First-principles data

| formula | case | method | remark | result |
|---|---|---|---|---|
| amorphous InGaO_x (In/Ga = 1/1) | In atom (bonded to 5 O; 3.40 Å from the defect) at an O vacancy (charge +2; the missing O was bonded to 2 In and 1 Ga; nearest metals In at 2.3 Å, In at 2.4 Å, Ga at 3.3 Å, In at 3.4 Å and In at 3.6 Å) | LAK on r2SCAN geometries | such values missed their lab check, which had only other elements; a learned potential made the glass | nuclear quadrupole interaction constant C_Q(¹¹⁵In) 91 MHz |
| amorphous InZnO_x (In/Zn = 1/1) | In atom (bonded to 4 O and 1 H; to 5 O without the defect; 1.92 Å from the defect) at an O vacancy with one H 3.6 Å away (charge -1; as H on metal; the missing O was bonded to 1 In and 3 Zn; the metals nearest to the vacant site are In at 2.0 Å, Zn at 2.1 Å, In at 2.4 Å, In at 2.6 Å and Zn at 3.1 Å) | r²SCAN | such values missed their lab check, which had only other elements; a learned potential made the glass; it may ionize in a larger cell; metals trap two of the electrons, and in HSE06 such forms are almost never as stable as charge +1 | nuclear quadrupole interaction constant C_Q(¹¹⁵In) 145 MHz; electric-field-gradient (EFG) asymmetry η 0.30 |
| In-Ga-Zn oxide (amorphous, 3:2:1 metal atomic ratio) | In atom (bonded to 5 O; 3.53 Å from the defect) at an O vacancy (charge +2; the missing O was bonded to 4 In; nearest metals In at 2.4 Å, In at 2.4 Å, In at 2.6 Å, In at 2.7 Å and Ga at 3.3 Å) | r²SCAN | such values missed their lab check, which had only other elements; a learned potential made the glass; includes a lasting rearrangement of the glass | nuclear quadrupole interaction constant C_Q(¹¹⁵In) -152 MHz; electric-field-gradient (EFG) asymmetry η 0.52 |
| amorphous In-Zn oxide (In:Zn = 5:1) | In atom (bonded to 5 O at 2.07 to 2.20 Å), defect-free, quenched sample 3 | HSE06 on r2SCAN geometries | such values missed their lab check, which had only other elements; a learned potential made the glass; the sign means little, as η is near 1 | nuclear quadrupole interaction constant C_Q(¹¹⁵In) -138 MHz |
| amorphous In-Zn oxide (In:Zn = 2:1) | In atom (bonded to 6 O at 2.16 to 2.33 Å), defect-free, quenched sample 4 | r²SCAN | such values missed their lab check, which had only other elements; a learned potential made the glass | nuclear quadrupole interaction constant C_Q(¹¹⁵In) -71 MHz; electric-field-gradient (EFG) asymmetry η 0.69 |
| amorphous In-Ga-Zn oxide (In:Ga:Zn = 2:3:1) | In atom (bonded to 5 O at 2.08 to 2.27 Å), defect-free, quenched sample 7 | r²SCAN | such values missed their lab check, which had only other elements; a learned potential made the glass | nuclear quadrupole interaction constant C_Q(¹¹⁵In) 320 MHz; electric-field-gradient (EFG) asymmetry η 0.63 |
| amorphous In2O3 | In atom (bonded to 6 O; 3.95 Å from the defect) at an O vacancy with one H 2.5 Å away (charge -1; as H on metal; the missing O was bonded to 3 In; the metals nearest to the vacant site are In at 1.7 Å, In at 2.0 Å, In at 2.5 Å, In at 3.3 Å and In at 4.0 Å) | LAK on r2SCAN geometries | such values missed their lab check, which had only other elements; a learned potential made the glass; it may ionize in a larger cell; metals trap two of the electrons, and in HSE06 such forms are almost never as stable as charge +1 | nuclear quadrupole interaction constant C_Q(¹¹⁵In) -179 MHz |
| amorphous InGaO_x (In/Ga = 2/1) | In atom (bonded to 5 O; 3.88 Å from the defect) at an O vacancy (charge +2; the missing O was bonded to 2 In and 1 Ga; nearest metals Ga at 2.0 Å, In at 2.0 Å, In at 2.5 Å, In at 3.4 Å and In at 3.4 Å) | HSE06 on r2SCAN geometries | such values missed their lab check, which had only other elements; a learned potential made the glass | nuclear quadrupole interaction constant C_Q(¹¹⁵In) 343 MHz |